DFT results

r2SCAN+rVV10 with HSE06 band edges predicts that P-62m Pd2Si(0001) on P63mc ZnO(0001)B, fit 2 (remark: this method failed a lab check: a barrier's change between two metals on one substrate) has an Ec − EF at the interface of 0.137 eV and an EF − Ev at the interface of 2.38 eV. r2SCAN+rVV10 with HSE06 band edges gives a silver subfluoride (10-10) [P-3m1]/molybdenum trioxide (100) [Pnma] Schottky contact (remark: this method failed a lab check: a barrier's change between two metals on one substrate) an Ec − EF at the interface of 0.273 eV and an EF − Ev at the interface of 2.93 eV. r2SCAN with HSE06 band edges gives Gd on InAs(001) (remark: this method failed a lab check: a barrier's change between two contacts on one III–V crystal; this method failed a lab check: a barrier's change between two nitrides or other such compounds on Si or Ge; 4f levels left out) an Ec − EF at the interface of -0.671 eV and an EF − Ev at the interface of 0.921 eV. r²SCAN predicts that Ta3C2 (space group R-3m) has a ΔHf of -0.71 eV atom⁻¹. HSE06 + SOC gives the aluminum antimonide/In0.25Al0.75As0.25Sb0.75 interface on a (001) In0.1875Al0.8125Sb substrate a conduction band offset of In0.25Al0.75As0.25Sb0.75 with respect to AlSb of -0.121 eV, a valence band offset of AlSb with respect to In0.25Al0.75As0.25Sb0.75 of -0.0406 eV, a theoretical band gap of AlSb of 1.42 eV and a theoretical band gap of In0.25Al0.75As0.25Sb0.75 of 1.26 eV. r2SCAN+rVV10 predicts that magnesium(0001) [P63/mmc] on top of LiPb(11-20) [R-3m], coincidence cell 3 has an interface separation energy of 1.08 J/m^2, a minimum distance across the interface d_min of 2.88 Å and a contact potential difference (CPD) of -0.0160 eV. r2SCAN+rVV10 with HSE06 band edges predicts that magnesium fluoride (101) [P42/mnm] deposited on tungsten diselenide (0001) [P63/mmc] has a valence band offset of MgF2 with respect to WSe2 of -5.31 eV and a conduction band offset of MgF2 with respect to WSe2 of 2.91 eV. r2SCAN+rVV10 gives yttrium antimonide (100) [Fm-3m] on top of chromium aluminum carbide (10-10) [P63/mmc] an interface separation energy of 1.19 J/m^2, a minimum distance across the interface d_min of 2.62 Å and a contact potential difference (CPD) of -0.331 eV. r2SCAN+rVV10 predicts that titanium diboride (10-11) [P6/mmm] on top of magnesium oxide (100) [Fm-3m], coincidence cell 2 (remark: this method failed a lab check: work of separation) has an interface separation energy of 1.09 J/m^2. r2SCAN+rVV10 gives gold(111) [Fm-3m] on top of Y2BiO2(103) [I4/mmm] an interface separation energy of 1.45 J/m^2, a minimum distance across the interface d_min of 2.53 Å and a contact potential difference (CPD) of 1.51 eV. r2SCAN+rVV10 with HSE06 band edges gives the niobium disulfide/monolayer molybdenum diselenide contact (remark: this method failed a lab check: a barrier's change between two contacts, against spectra) an Ec − EF at the interface of 1.75 eV and an EF − Ev at the interface of 0.0510 eV. r²SCAN gives TaYPbO6 (space group P21/c) (partner: Ag(111)) a work of adhesion at the interface with Ag(111) calculated with the r2SCAN functional of 1.59 J/m^2. r2SCAN+rVV10 predicts that barium selenide (100) [Fm-3m] on top of SrSi6N8(100) [Imm2] has an interface separation energy of 1.68 J/m^2, a minimum distance across the interface d_min of 2.34 Å and an interfacial dipole of -1.88 eV. r²SCAN predicts that LuScO3 (space group R3c) has a lattice mismatch strain on GaN(0001) (best symmetry-preserving match) of 0.5 %, a minimum matching area on GaN(0001) within 2% lattice mismatch of 26 Å², a misfit strain for the best simple symmetry-preserving match to GaN(0001) of 0.5 % and an in-plane strain for the best simple epitaxial match to (0001)-oriented GaN of 0.5 %. r2SCAN+rVV10 with HSE06 band edges predicts that zinc sulfide (110) [F-43m] deposited on Ge2ON2(110) [Cmc21], coincidence cell 2 has a valence band offset of ZnS with respect to Ge2ON2 of 0.382 eV and a conduction band offset of ZnS with respect to Ge2ON2 of -0.672 eV. r²SCAN predicts that VTiC2 (space group R-3m) has a rigidity modulus of 217 GPa and an elastic modulus (E) of 522 GPa.